Formula  System  Theory  Remark  Ionization energy [eV]
In1 Te1  two-dimensional crystal  LDA  -  5.62
SnGeSe2  sheet  rev-vdW-DF2  -  5.00
S3 Se1 Sn2  two-dimensional crystal  PBE0@PBE  doubtful  7.10
S1 Se1 Zr1  two-dimensional crystal  RPBE  -  5.89
Ge1 Se1  two-dimensional crystal, both in-plane lattice constants changed by -0.8%  PBE  -  4.34
Ca1 Cl4 Zn1  two-dimensional crystal  HSEsol  -  8.94
As2O3  sheet  PBEsol  -  6.11
Sb2 Se2 Te1  two-dimensional crystal  r2SCAN  -  5.67
Mo3 S8 W1  two-dimensional crystal, uniaxial Δa/a0 = +4.5% at fixed transverse dimensions, with a the shortest lattice vector  PBE  -  5.71
I1 Tl1  two-dimensional crystal  PBE  -  5.32
S2 Se3 Sn1 Te1 Zr2  two-dimensional crystal  r2SCAN  -  5.59
Cd1 O2 Sn1  two-dimensional crystal  HSE06@PBE  -  5.34
Ge1 S1 Se1  two-dimensional crystal  PBE  doubtful  5.67
Ga2SeS  sheet  PBE0@PBE  doubtful  7.01
Cr1 Ge1 Te3  two-dimensional crystal, both in-plane lattice constants changed by +1%  PBE  -  5.08
In4 S2 Se1 Te1  two-dimensional crystal  HSE06@PBE  doubtful  6.06